We ran HSE06-D3(BJ)//r2SCAN+rVV10 on the etch reaction CuCl(s) + H(Me2amd)(g) → Cu(Me2amd)(g) + HCl(g) (Me2amd = N,N'-dimethylacetamidinate) of periodic bulk crystal of CuCl [F-43m] (remark: only r2SCAN+rVV10 has a lab check's verdict) and found that its overall reaction energy per removed atom is 3.58 eV.